First-principles data

| compound | symmetry | system | method | result |
|---|---|---|---|---|
| CaLaRh2In4 | Amm2 | - | DFT (r2SCAN) | main component V$_{zz}$ of the EFG tensor at Ca -3.14 ×10²¹ V/m²; asymmetry parameter of the electric field gradient at Ca 0.92; magnitude of the Ca quadrupole coupling constant 3.09 MHz; highest nuclear quadrupole resonance frequency of calcium 0.602 MHz; main component V$_{zz}$ of the EFG tensor at La 5.88 ×10²¹ V/m²; asymmetry parameter of the electric field gradient at La 0.76 |
| SrSnSb | P4/nmm | 119Sn Mössbauer spectrum | r²SCAN+rVV10 | isomer shift (IS) at the Sn site relative to CaSnO$_3$ or SnO$_2$ 2.50 mm/s; quadrupole splitting ΔE$_Q$ of Sn 1.53 mm/s; main component V$_{zz}$ of the EFG tensor at Sn -18.5 ×10²¹ V/m²; asymmetry parameter of the electric field gradient at Sn 0.00 |
| CdZnAsI | R3m | - | r²SCAN+rVV10 | formation energy -0.34 eV/atom |
| InCrWO$_6$ | No. 163 | - | r²SCAN+U shifted to the HSE06 gap | static refractive index n(0) 2.21; high-frequency dielectric constant 4.90; n(589 nm) 2.29; Δn (long-wavelength limit) 0.121; optical anisotropy Δn (589 nm) 0.132; Abbe's number 20 |
| Y$_3$RhPt$_2$Ga$_2$Sn | No. 38 | - | DFT (r2SCAN) | mean net atomic charge of Y from Bader analysis 1.73 e; mean net atomic charge of Rh from Bader analysis -1.25 e; mean net atomic charge of Pt from Bader analysis -1.84 e; mean net atomic charge of Ga from Bader analysis -0.07 e; mean net atomic charge of Sn from Bader analysis -0.11 e |
| Zr3Fe4As4 | Pm | - | DFT (r2SCAN) | Fermi-level density of states 0.29 per eV per atom |
| GdZnIn | No. 194 | - | DFT (r2SCAN) | volume-specific absorption cross-section σ$_{abs}$/V of a small sphere in H₂O (400–700 nm) 16 μm²/μm³; volume-specific absorption cross-section σ$_{abs}$/V of a small sphere in H₂O (700–1350 nm) 5.5 μm²/μm³ |
| Co$_3$PtSe$_8$ | No. 12 | - | r²SCAN+rVV10 | Fermi-level density of states 0.52 per eV per atom |
| ScZrRhZn | P4mm | - | DFT (r2SCAN) | partial DOS of Sc 3d states at E$_F$ per eV and Sc atom 0.50; partial DOS of Zr 4d states at E$_F$ per eV and Zr atom 0.95; partial DOS of Rh 4d states at E$_F$ per eV and Rh atom 0.61; partial DOS of Zn 3d states at E$_F$ per eV and Zn atom 0.016 |
| InTa2F11 | Ibam | - | r²SCAN shifted to the HSE06 gap | refractive index at 589 nm for light polarized along a 1.56; b-axis refractive index at 589 nm 1.61; refractive index n$_c$ at 589 nm 1.61 |
| Ba$_2$Sr$_6$Au | No. 225 | - | DFT (r2SCAN) | formation energy -0.21 eV/atom |
| Y2Pt6B | P-3m1 | - | DFT (r2SCAN) | volume per atom 16.4 A^3/atom |